First-principles data

compound, symmetry, theory, mean imaginary part of the interband dielectric function from 800 to 2500 nm
PtAlTe₄, "C2/m, No. 12", r2SCAN+rVV10, 23
RhCuAg, "P4/nmm, No. 129", DFT-r2SCAN, 66
Sr2Ga2Al, C2/m, DFT-r2SCAN, 22
NbTeSe₄, "C2/c, No. 15", r2SCAN+rVV10, 18